First-principles data

According to r2SCAN+U+rVV10, orthorhombic FeOCl (iron(III) oxychloride) [#59] (at a temperature of 600 K) has a wavenumber below which vibrational modes carry 50% of the heat current of 58 cm-1 and a wavenumber below which vibrational modes carry 90% of the heat current of 285 cm-1.
According to r2SCAN + SOC, holes in MgS [R3m] has a 600 K Seebeck coefficient when doped to 1e+18 carriers per cubic centimeter of 723 μV/K, a 600 K Seebeck coefficient when doped to 1e+19 carriers per cubic centimeter of 526 μV/K, a 600 K Seebeck coefficient when doped to 1e+20 carriers per cubic centimeter of 334 μV/K and a 600 K Seebeck coefficient when doped to 1e+21 carriers per cubic centimeter of 181 μV/K.
At the DFT-r2SCAN level, orthorhombic SnAlCuS$_{4}$ [#74] (at a temperature of 300 K) shows a wavenumber below which vibrational modes carry 50% of the heat current of 45 cm-1 and a wavenumber below which vibrational modes carry 90% of the heat current of 123 cm-1.
According to r2SCAN + SOC, p-type carriers in monoclinic ScKH$_{2}$As$_{2}$O$_{8}$ [#15] (remark: The holes are so heavy that they may hop rather than move in bands, which the calculation assumes) has a 600 K Seebeck coefficient when doped to 1e+18 carriers per cubic centimeter of 841 μV/K, a 600 K Seebeck coefficient when doped to 1e+19 carriers per cubic centimeter of 643 μV/K, a 600 K Seebeck coefficient when doped to 1e+20 carriers per cubic centimeter of 445 μV/K and a 600 K Seebeck coefficient when doped to 1e+21 carriers per cubic centimeter of 248 μV/K.
According to HSE06 + SOC, p-type carriers in cubic ZnBa$_{2}$TeO$_{6}$ [#225] has a 300 K Seebeck coefficient when doped to 1e+18 carriers per cubic centimeter of 739 μV/K, a 300 K Seebeck coefficient when doped to 1e+19 carriers per cubic centimeter of 540 μV/K, a 300 K Seebeck coefficient when doped to 1e+20 carriers per cubic centimeter of 344 μV/K and a 300 K Seebeck coefficient when doped to 1e+21 carriers per cubic centimeter of 159 μV/K.
At the r2SCAN+rVV10 level, Sr5N2Se2 [C2/m] (at 300 K) shows a frequency at which the normalised accumulated lattice thermal conductivity for 100 nm crystallites reaches 50% of 57 cm-1 and a frequency at which the normalised accumulated lattice thermal conductivity for 100 nm crystallites reaches 90% of 173 cm-1.
According to DFT-r2SCAN, orthorhombic CaSiN$_{2}$ (calcium silicon nitride) [#61] (at a temperature of 600 K) has a cubic anharmonic force as a percentage of the harmonic force at classical thermal displacements of 18, a four-phonon share of heat-carrying phonon scattering in per cent of 16 and a percentage of lattice thermal conductivity from wave-like tunnelling of 56.
According to DFT-r2SCAN, D019 Rh$_{3}$Mo has a relative change in cell parameter a (%) for a relative volume change of 1% of 0.36 and an axial strain ε$_{c}$ (%) at a volume strain of 1% of 0.28.
In experiments on AgInSe2 (chalcopyrite, I-42d), the bulk modulus is 42 GPa. According to DFT-r2SCAN, rhombohedral AgInSe$_{2}$ (AISe) [#166] has a dν/dP of the highest-wavenumber mode of 2.7 cm-1/GPa, a mode Grüneisen parameter of the highest-frequency phonon of 1.03, a lowest mode Grüneisen constant from 50 cm-1 upwards of 1.03 and a bulk modulus of 66 GPa.
According to DFT-r2SCAN, BaZr2O5 [C2/m] (at 300 K) has a median phonon group velocity (heat-carrying modes, minimum-κ direction) of 1.7 km s⁻¹ and a τ$_{median}$ of heat carriers along the axis of smallest κ of 3.5 ps.
According to DFT-r2SCAN, half-Heusler NiYSb (at a temperature of 300 K) has a cubic anharmonic force as a percentage of the harmonic force at classical thermal displacements of 14, a four-phonon share of heat-carrying phonon scattering in per cent of 12 and a percentage of lattice thermal conductivity from wave-like tunnelling of 1.
According to r2SCAN+rVV10, tetragonal LiUO$_{2}$(PO$_{4}$)·4H$_{2}$O [#85] (remark: without LO-TO splitting) has a top zone-centre optical mode of 3546 cm-1.